Simulation summary

Within HSE06 hybrid DFT, an N dangling bond (backed by two Si and one Ga) near the interface of Si3N4 on the polar faces of GaN (1.1 Å into the amorphous Si3N4 from interface 1, the Ga face, (0001), of GaN against Si3N4, total charge 0, reaction: N-H + H′2 → N-H′ + HH′) (remark: one path at one site in one model; not checked against measurements) is found to have an energy barrier from the initial state to the transition state of 2.94 eV, a backward barrier of 2.94 eV and a reaction energy (negative = exothermic) of 0.00 eV. a regular Al-O bond near the interface of Al2O3 on Ga-terminated GaAs(001) (1.2 Å into the amorphous Al2O3 from interface 1, the upper cation-terminated (001) face of GaAs against Al2O3, total charge 0, reaction: Al-O + H2 → Al-H + H-O) was studied in r2SCAN+rVV10 (remark: one path at one site in one model; not checked against measurements), where its energy barrier from the initial state to the transition state equals 0.77 eV, its backward barrier equals 0.25 eV and its reaction energy (negative = exothermic) equals 0.53 eV. an ordinary Si–Si bond in the vicinity of the interface of nitrided SiO₂ with (001) silicon (1.2 Å into the Si from interface 1, total charge 0, reaction: Si-Si + HCl → Si-Cl + H-Si) was studied in r2SCAN+rVV10 (remark: one path at one site in one model; a route with other bond changes is lower; more than one step, with one saddle converged; not checked against measurements), where its energy barrier from the initial state to the transition state equals 1.55 eV and its backward barrier equals 1.59 eV. Within r2SCAN meta-GGA, a near-interface Si dangling bond backed by three Si, Si₂N₂O on Si(001) (1.0 Å into the Si from interface 2, total charge 0, reaction: Si-H + H′2 → Si-H′ + HH′) (remark: one path at one site in one model; the same calculation in HSE06 missed its lab check) is found to have an energy barrier from the initial state to the transition state of 1.86 eV, a backward barrier of 1.86 eV and a reaction energy (negative = exothermic) of 0.00 eV. Within HSE06 hybrid DFT, a Si dangling bond (backed by three Si, a model of the Pb1 centre) near the interface of Si₄O₅N₂ on a Si(001) substrate (1.0 Å into the Si from interface 2, total charge -1, reaction: Si-H + H in a bond of the channel → bare Si + H2) (remark: one path at one site in one model; the bonds that change differ from those named; this method missed its lab check) is found to have an energy barrier from the initial state to the transition state of 1.41 eV, a backward barrier of 0.52 eV and a reaction energy (negative = exothermic) of 0.90 eV. A Si dangling bond (backed by two Si and one Ge, a centre of the Pb family) near the interface of SiO₂/Si₀.₇₅Ge₀.₂₅(001) strained to Si (0.9 Å into the Si0.75Ge0.25 from interface 1, total charge -1, reaction: Si-H → H in one of that atom's back bonds) was studied in HISS (remark: one path at one site in one model; a carrier stays in the bands, so the reacting atoms have another charge; the same calculation in HSE06 missed its lab check), where its energy barrier from the initial state to the transition state equals 1.96 eV, its backward barrier equals 0.11 eV and its reaction energy (negative = exothermic) equals 1.84 eV. Within HSE06 hybrid DFT, a silicon dangling bond with three oxygen back bonds near the interface between SiO₂ and the polar surfaces of 4H-SiC (4.6 Å into the amorphous SiO2 from interface 1, the Si face, (0001), of 4H-SiC against SiO2, total charge 0, reaction: Si• + HCl → Si-Cl + H) (remark: one path at one site in one model; a higher saddle may be missing; not checked against measurements) is found to have an energy barrier from the initial state to the transition state of 0.42 eV and a backward barrier of 0.62 eV. a regular Al-O bond near the interface of Al2O3 on As-terminated In0.5Ga0.5As(001) (1.0 Å into the amorphous Al2O3 from interface 1, the upper As-terminated (001) face of In0.5Ga0.5As against Al2O3, total charge 0, reaction: Al-O + H2 → Al-H + H-O) was studied in HSE06 hybrid DFT (remark: one path at one site in one model; the bonds that change differ from those named; not checked against measurements), where its energy barrier from the initial state to the transition state equals 2.08 eV, its backward barrier equals 0.23 eV and its reaction energy (negative = exothermic) equals 1.85 eV. Within HISS, O vacancy in the vicinity of the a-InGa₃Zn₂O₈/a-Al₂O₃ interface (0.3 Å into the amorphous InGa3Zn2O8 from interface 1, total charge +1, reaction: H in the O vacancy → the vacancy + H on a nearby anion) (remark: one path at one site in one model; not checked against measurements) is found to have an energy barrier from the initial state to the transition state of 1.98 eV, a backward barrier of 2.10 eV and a reaction energy (negative = exothermic) of -0.12 eV. Within r2SCAN meta-GGA, host-network oxygen near the interface of a-InGaZnO₄ covered by a-SiO₂ (0.1 Å into the amorphous SiO2 from interface 2, total charge +1, reaction: O-H → H on another O, sought towards the channel's middle) (remark: one path at one site in one model; not checked against measurements) is found to have an energy barrier from the initial state to the transition state of 0.85 eV, a backward barrier of 1.42 eV and a reaction energy (negative = exothermic) of -0.57 eV. the Si_2O≡Si• center near the interface in model 2 of HfO₂/SiO₂ on Si(001) (0.5 Å into the Si from interface 1, the upper (001) face of Si against SiO2, total charge 0, reaction: Si• + H2 → Si-H + H) was studied in HISS (remark: one path at one site in one model; the released atom ends up bonded, not free; the same calculation in HSE06 missed its lab check), where its energy barrier from the initial state to the transition state equals 1.02 eV, its backward barrier equals 2.15 eV and its reaction energy (negative = exothermic) equals -1.13 eV. O vacancy in the vicinity of the a-InGaZn₄O₇/a-Al₂O₃ interface (1.4 Å into the amorphous InGaZn4O7 from interface 2, total charge +1, reaction: H in the O vacancy → the vacancy + H on a nearby anion) was studied in HISS (remark: one path at one site in one model; not checked against measurements), where its energy barrier from the initial state to the transition state equals 2.01 eV. Within RPBE, an O vacancy near the interface of the (001) face of monoclinic HfO₂ on amorphous SiO₂ (6.0 Å into the amorphous SiO2 from interface 1, total charge 0, reaction: Si-Si + a free H atom → Si• + H-Si, or a bridge of H) (remark: one path at one site in one model; not checked against measurements) is found to have an energy barrier from the initial state to the transition state of 0.14 eV, a backward barrier of 0.92 eV and a reaction energy (negative = exothermic) of -0.78 eV. O vacancy in the vicinity of the a-In₃GaZn₂O₈/a-Al₂O₃ interface (1.4 Å into the amorphous Al2O3 from interface 2, total charge +2, reaction: H in the O vacancy + H on a nearby anion → the vacancy + H2) was studied in HSE06 hybrid DFT (remark: one path at one site in one model; the reactants have a lower arrangement; not checked against measurements), where its energy barrier from the initial state to the transition state equals 1.28 eV. Within HISS, regular Ga–O bond near the interface between amorphous InGa₃Zn₂O₈ and amorphous HfO₂ on top of it (1.6 Å into the amorphous InGa3Zn2O8 from interface 2, total charge 0, reaction: among the atoms of Ga-O + H2, a step that breaks Ga-O, In-O, In-O, Hf-O, Hf-H and H-H and forms In-H, O-Hf and O-H) (remark: one path at one site in one model; a more direct path may be much lower; the reactants have a lower arrangement; not checked against measurements) is found to have an energy barrier from the initial state to the transition state of 1.07 eV. a regular Si-O bond near the interface of HfO2/SiO2 on Si0.75Ge0.25(001) strained to Si (0.5 Å into the amorphous SiO2 from interface 1, the upper (001) face of Si0.75Ge0.25 against SiO2, total charge 0, reaction: Si-O + HF → Si-F + H-O) was studied in HSE06 hybrid DFT (remark: one path at one site in one model; may include a change elsewhere in the stack; not checked against measurements), where its energy barrier from the initial state to the transition state equals 0.98 eV, its backward barrier equals 0.99 eV and its reaction energy (negative = exothermic) equals -0.01 eV. host-network oxygen near the interface of a-InGaZnO₄ covered by a-Al₂O₃ (3.1 Å into the amorphous Al2O3 from interface 2, total charge +1, reaction: O-H → H on another O, sought towards the channel's middle) was studied in HSE06 hybrid DFT (remark: one path at one site in one model; may include a change elsewhere in the stack; not checked against measurements), where its energy barrier from the initial state to the transition state equals 0.12 eV.